{"compound": "LaAs2 (lanthanum diarsenide)", "space_group": "P21/c", "method": "r²SCAN", "non-SOC r2SCAN band gap [eV]": 0.31}
{"compound": "Cu2SnTe2", "space_group": "C2/c", "system": "119Sn Mössbauer spectrum", "method": "r2SCAN+rVV10", "δ(Sn) relative to CaSnO3 or SnO2 [mm/s]": 3.44, "tin quadrupole splitting Δ [mm/s]": 0.57, "electric field gradient Vzz at Sn [×10²¹ V/m²]": -6.61, "Sn-site field-gradient asymmetry parameter": 0.44}
{"compound": "C6H18MgN4O12S2", "space_group": "P-1", "method": "r2SCAN+rVV10", "n(O 2p) per atom summed over filled states": 5.0, "occupied O 2p band center relative to the valence band maximum [eV]": -3.38, "n(S 3p) per atom summed over filled states": 1.5, "occupied S 3p band center relative to the valence band maximum [eV]": -6.92}
{"compound": "Sr3Po2Se", "space_group": "P-3m1", "method": "r2SCAN+rVV10", "valence-band separation Ev1 − Ev2 [eV]": 0.00}